Computed values

Within hybrid DFT (HSE06), the (11-20) ordered AlAs0.5Sb0.5 surface (No. 160) (8.4 Å thin film) is found to have an ionization potential of 5.5 eV.

the (10-10) ordered Hf0.5Zr0.5C surface (No. 166) (3.8 Å thin film) was studied in DFT (PBE), where its ionization potential equals 3.7 eV.

Within DFT (PBEsol), LaFeSi (No. 129) is found to have a volume of 19 Å³ per atom.

Within DFT (PBE), a neutral zinc-on-sodium antisite defect in Na2ZnS2 (No. 72) (supercell size: 30 atoms) is found to have a computed widest gap near the Fermi level of 1.307 eV and a computed gap between filled and empty levels of 0.000 eV.

The (10-10) surface of Sc2Pb (P63/mmc) (4.4 Å film) was studied in SevenNet-0 (machine-learned potential), where its surface energy equals 1.1 J/m².

the (0001) Nb3Te4 surface (No. 176) (5.4 Å thin film) was studied in r²SCAN+rVV10, where its density of states within about 0.2 eV of the Fermi level equals 0.486 states/eV per atom.

A sheet of Al4Te2SeS was studied in DFT (PBEsol), where its lattice constant a equals 3.852 Å, its lattice constant b equals 6.634 Å, its mean distance to the nearest neighbour equals 2.458 Å, its height between the outermost atoms equals 5.245 Å and its mean distance from Al to its 4 nearest neighbours equals 2.540 Å.

The (110) surface of rock-salt TiN (Fm-3m) (10.4 Å film) was studied in MEAM (force field), where its surface energy equals 2.5 J/m².

ZrWN2 (No. 187) was studied in DFT (PBEsol), where its lattice constant a equals 3.637 Å, its lattice constant c equals 4.378 Å, its density equals 10.04 g/cm³, its mean distance to the nearest neighbour equals 2.100 Å and its shortest distance between two atoms equals 2.100 Å.

Within rev-vdW-DF2, a sheet of GeCrTe3 (No. 148) (1L) is found to have an electron affinity of 4.8 eV.

Within MACE-MPA-0+D3(BJ) (machine-learned potential), an arsenic dopant on a tellurium site in WSeTe (No. 186) (sublattice concentration 1/8) is found to have a substitution energy of -0.1 eV.

A sheet of Si3H (No. 164) (number of layers: 2) was studied in rev-vdW-DF2, where its electron affinity equals 4.0 eV.

A silicon dopant on an aluminum site (site 1 of 3) in HAl5O8 (No. 186) (sublattice concentration 1/10) was studied in DFT (PBE), where its net spin moment of the cell equals 0.938 μB and its largest spin moment on one atom equals 0.149 μB.

Within DFT (r2SCAN), a neutral H interstitial in KLiTa2O6 (Pmm2) (30-atom cell, from the pure elements) (remark: doubtful: it includes the strain energy of another functional's geometry) is found to have a defect formation energy of 0.9 eV.

the (11-20) MoSiC2 surface (No. 156) (9.3 Å thin film) was studied in r²SCAN+rVV10, where its density of states within about 0.2 eV of the Fermi level equals 0.343 states/eV per atom.

Within DFT (LDA), the (110) NaCl-type AgI surface (6.3 Å thin film) (remark: doubtful: it includes the strain energy of another functional's geometry) is found to have a surface energy of 0.5 J/m².

Within DFT (r2SCAN), Sr2Cu6P5 (I4/mmm) is found to have a density of states within about 0.4 eV of the Fermi level of 0.199 states/eV per atom.

Within DFT (PBE), the (11-20) RhCo surface (No. 187) (7.8 Å thin film) is found to have a net moment of 1.3 μB per atom.

the (100) ordered W0.5Mo0.5 surface (No. 65) (6.3 Å thin film) was studied in rev-vdW-DF2, where its density of states within about 0.2 eV of the Fermi level equals 1.282 states/eV per atom.

A neutral nitrogen vacancy in GaN (supercell size: 36 atoms) was studied in DFT (PBE) (remark: doubtful), where its net spin moment of the cell equals 0.359 μB and its largest spin moment on one atom equals 0.024 μB.

InGa3As3Sb (No. 8) was studied in DFT (LDA) (remark: doubtful: it includes the strain energy of another functional's geometry), where its energy of formation equals -0.2 eV per atom.

Within PET-OMat-S+D3(BJ) (machine-learned potential), YAlN2 (No. 123) is found to have a bulk modulus of 181 GPa.

The (110) surface of zinc-blende SnC (F-43m) (7.2 Å film, hydrogen-capped) was studied in DFT (PBE), where its electron affinity equals 2.6 eV.

Within PBE+D3(BJ), a neutral selenium vacancy (6-fold site) in laitakarite (Bi4Se3) (No. 166) (supercell size: 28 atoms) is found to have a mean outward shift of the defect site's first shell of neighbours of -0.112 Å and a largest shift of a host atom of 0.144 Å.

the (111) Au surface (7.1 Å thin film) was studied in PBEsol+D3, where its density of states within about 0.2 eV of the Fermi level equals 0.279 states/eV per atom.

the (100) ThOSe surface (No. 129) (8.0 Å thin film) was studied in r²SCAN+rVV10 (remark: doubtful: it includes the strain energy of another functional's geometry), where its surface energy equals 1.3 J/m².

Within DFT (PBE), the (001) rutile WO2 surface (No. 136) (5.4 Å thin film) is found to have a density of states within about 0.2 eV of the Fermi level of 0.178 states/eV per atom.

Within hybrid DFT (HSE06), the (100) ordered PbS0.5Se0.5 surface (No. 31) (8.6 Å thin film) is found to have an ionization potential of 4.9 eV.

the (010) SnSi2 surface (No. 44) (H-terminated 18.6 Å slab) was studied in DFT (PBE), where its distance between the film's outermost nuclei other than H equals 16.46 Å and its shortest distance between two atoms other than H equals 2.363 Å.

Within DFT (PBE), Nb2S5 (No. 5) is found to have a lattice constant a of 10.35 Å, a lattice constant b of 6.636 Å, a lattice constant c of 7.270 Å, a density of 3.050 g/cm³, a mean distance to the nearest neighbour of 2.296 Å and a β of the conventional cell of 131.0 °.

the (110) MnFeCo2 surface (No. 99) (5.1 Å thin film) was studied in DFT (LDA), where its density of states within about 0.2 eV of the Fermi level equals 1.604 states/eV per atom, its spin polarisation near the Fermi level equals -24.03 % and its largest spin moment on one atom equals 3.608 μB.

Within rev-vdW-DF2, a sheet of GeSb2Se4 (No. 160) (1L) (remark: doubtful) is found to have an ionization potential of 5.0 eV.